Computed values

r2SCAN+rVV10 gives monoclinic C₁₂H₁₀Cl₂HgN₄O₂ (#13) a band-gap shift per unit pressure of -92.4 meV/GPa, a calculated band gap volume deformation potential of 1.51 eV, a calculated volume deformation potential of the minimum direct band gap of 1.51 eV and a K of 16.4 GPa.

r2SCAN+U predicts that monoclinic Cd₂FeIrO₆ (#14) has a largest local spin moment inside an integration sphere of 3.94 μ_B and a total energy of the lowest non-AM ordering minus that of the lowest AM ordering of -13 meV per magnetic atom.

r2SCAN+rVV10 predicts that monoclinic C₁₅H₁₇NO₂ (#4) has a C 2p orbital occupancy per atom of 2.8, a carbon 2p band centre (filled states only, valence band top at zero) of -4.85 eV, a H 1s orbital occupancy per atom of 0.7, a hydrogen 1s band centre (filled states only, valence band top at zero) of -5.28 eV, an O 2p orbital occupancy per atom of 4.5 and an oxygen 2p band centre (filled states only, valence band top at zero) of -3.56 eV.

r2SCAN gives tetragonal Nb₂PtGa (#123) a main component V_zz of the EFG tensor at Nb of 2.72 ×10²¹ V/m², an EFG asymmetry parameter η at the Nb site of 0.85, a magnitude of the Nb quadrupole coupling constant of 21.1 MHz, a maximum niobium nuclear quadrupole resonance (NQR) frequency of 3.30 MHz, a main component V_zz of the EFG tensor at Ga of -7.14 ×10²¹ V/m² and an EFG asymmetry parameter η at the Ga site of 0.00.

r2SCAN predicts that monoclinic RbNdBeF₆ (#11) has a formation energy per atom of -3.86 eV per atom.

r2SCAN predicts that orthorhombic Sr₂PaO₄ (#55) has an average electron effective mass of 0.72 mₑ.

r2SCAN gives rhombohedral TlPbCo₂Cl₈ (#148) an average spin moment per Co atom including induced moments of 3.49 μ_B.

r2SCAN+rVV10 predicts that K2Cu2PdCl6 (C2/m) has a main component V_zz of the EFG tensor at K of -1.45 ×10²¹ V/m², an EFG asymmetry parameter η at the K site of 0.54, a magnitude of the K quadrupole coupling constant of 2.12 MHz, a maximum potassium nuclear quadrupole resonance (NQR) frequency of 1.11 MHz, a main component V_zz of the EFG tensor at Cu of 10.4 ×10²¹ V/m² and an EFG asymmetry parameter η at the Cu site of 0.24.